Computed values

Task: estimate the hybrid DFT (HSE06) result for neutral V_Fe (site 1 of 3) in Fe5Pt6Ni (Cmmm) (36-atom supercell, referenced to the pure elements) (remark: doubtful: it includes the strain energy of another functional's geometry).
Answer: formation energy 1.81 eV

Task: estimate the r2SCAN+rVV10 result for neutral V_Pd in MgPd4Zn2Ga (P4/mmm) (32-atom supercell, referenced to the pure elements).
Answer: formation energy 1.82 eV

Q: What does DFT (PBEsol) give for neutral V_Ir in Y2Ir3Ga (P63/mmc) (36-atom supercell, referenced to the pure elements)?
A: The formation energy is 2.30 eV.

Task: estimate the PET-OMat-S (machine-learned potential) result for neutral Sb_Ga (next to 4 P) in ordered GaP0.625Sb0.375 (R3) (32-atom supercell, referenced to the pure elements).
Answer: formation energy 0.74 eV